| Compound | Space group | Functional | Interband ε2 at 3 eV | Interband ε2 at 5 eV |
|---|---|---|---|---|
| NiInGa2 | Cmcm | r²SCAN | 20 | 6.1 |